First-principles data

- trigonal B1 Fe1 Se3 [P-3m1, No. 164]: r²SCAN+rVV10 (remark: the magnetic order is undecided) largest atomic moment 1.86 μB, magnetisation 0.11 T, size of the spin polarisation at Fermi level 50 %
- tetragonal Mn13 N24 Si11 [P-4, No. 81]: DFT (r2SCAN) largest atomic moment 3.78 μB, magnetisation 0.07 T, size of the spin polarisation at Fermi level 100 %, lead of parallel spins over the best other order -348 meV per magnetic atom
- orthorhombic Ni2 Pd6 Te1 [Immm, No. 71]: DFT (r2SCAN) largest atomic moment 1.04 μB, magnetisation 0.22 T, size of the spin polarisation at Fermi level 47 %, lead of parallel spins over the best other order 7.1 meV per magnetic atom
- PrCuO3 [Imma]: r²SCAN+U (remark: 4f moments left out) largest atomic moment 0.80 μB, magnetisation 0.00 T, lead of parallel spins over the best other order -195 meV per magnetic atom
- monoclinic Ca1 Sc5 V3 [P21/c, No. 14]: DFT (r2SCAN) largest atomic moment 1.91 μB, magnetisation 0.16 T, size of the spin polarisation at Fermi level 6 %
- monoclinic As8 Ba11 Fe6 O38 [C2, No. 5]: DFT (r2SCAN) largest atomic moment 3.47 μB, magnetisation 0.00 T, lead of parallel spins over the best other order -378 meV per magnetic atom
- monoclinic Fe1 Mn1 O6 Sc2 [P21/m, No. 11]: r²SCAN+U largest atomic moment 3.84 μB, magnetisation 0.00 T, lead of parallel spins over the best other order -137 meV per magnetic atom
- hexagonal Fe1 O2 Tl1 [P63mc, No. 186]: DFT (r2SCAN) largest atomic moment 3.54 μB, magnetisation 0.00 T, lead of parallel spins over the best other order -339.4 meV per magnetic atom
- monoclinic Ga1 La1 Mg2 Mn1 P4 [Cm, No. 8]: r²SCAN+rVV10 largest atomic moment 3.85 μB, magnetisation 0.00 T, size of the spin polarisation at Fermi level 0.00 %, lead of parallel spins over the best other order -403 meV per magnetic atom
- orthorhombic Ir1 O4 Sn1 [Pmma, No. 51]: r²SCAN+rVV10 (remark: the magnetic order is undecided) largest atomic moment 0.15 μB, magnetisation 0.00 T, size of the spin polarisation at Fermi level 6 %, lead of parallel spins over the best other order 1 meV per magnetic atom
- orthorhombic Co1 Ga2 O6 Pt1 [Pbcn, No. 60]: r²SCAN+U (remark: the magnetic order is undecided) largest atomic moment 2.63 μB, magnetisation 0.00 T, lead of parallel spins over the best other order 0.0 meV per magnetic atom
- monoclinic Mn1 N4 V1 Zn3 [Cm, No. 8]: DFT (r2SCAN) largest atomic moment 3.65 μB, magnetisation 0.00 T, size of the spin polarisation at Fermi level 0.00 %, lead of parallel spins over the best other order -132 meV per magnetic atom
- Y2Sc3Ni3 [Cmcm]: DFT (r2SCAN) (remark: the magnetic order is undecided) largest atomic moment 0.11 μB, magnetisation 0.01 T, size of the spin polarisation at Fermi level 7 %
- hexagonal Fe1 Mn2 S3 [P63/mcm, No. 193]: DFT (r2SCAN) largest atomic moment 4.18 μB, magnetisation 0.00 T
- Ti2Cr2AlC3 MAX phase: DFT (r2SCAN) largest atomic moment 1.75 μB, magnetisation 0.00 T, size of the spin polarisation at Fermi level 0.00 %, lead of parallel spins over the best other order -20 meV per magnetic atom
- triclinic Cr1 F7 W1 [P-1, No. 2]: r²SCAN+U+rVV10 (remark: the magnetic order is undecided) largest atomic moment 2.45 μB, magnetisation 0.41 T, lead of parallel spins over the best other order -2 meV per magnetic atom